Computed values

Compound & System & Theory & d$_{min}$(Si–N) [Å] & Si-N bond length (max) [Å] \\
\hline
β-Si3N4(0001) with 6.0 NH2 and 6.0 NH per nm² & surface Si atom (bonded to 4 N; 1.4 Å below the surface's top heavy atom; one of 9 alike) & r2SCAN+rVV10 & 1.71 & 1.73 \\